Calculated properties

At the DFT-PBEsol level, brookite TiO2 (Pbca) (remark: doubtful: it includes the strain energy of another functional's geometry) shows an energy relative to anatase of 7.58 meV per atom.

At the DFT (r2SCAN) level, low cristobalite (SiO2) (remark: doubtful: it includes the strain energy of another functional's geometry) shows an energy relative to anatase of -198.7 meV per atom.

At the DFT (r2SCAN) level, rutile HfO2 (P42/mnm) (remark: doubtful: it includes the strain energy of another functional's geometry) shows an energy relative to anatase of 7.35 meV per atom.